DFT results

[r2SCAN+rVV10] α-quartz SiO₂(0001) with a geminal silanol density of 9.7 × 10^14 OH/cm², etch step (*O)2Si(OH)2 + HCl(g) + H2O(g) → (*O)2SiCl(OH) + H2O(g) + H2O(g) (HCl replacing OH, with H2O as the proton's relay), 1.44 nm² supercell: zero-point correction to the reaction energy (from the separated reactants to the separated products) = 0.03 eV